Calculated properties

Mg6RuO8 in Fm-3m | r²SCAN | maximum local moment m_max 1.15 μ_B | saturation magnetisation μ_0M_s 0.00 T
CuNiRu2O6 in Pc | r2SCAN+U | crystal density 6.78 g/cm³ | E_compound − E_competing phases 70 meV/atom | density of states at the Fermi energy 0.32 per eV per atom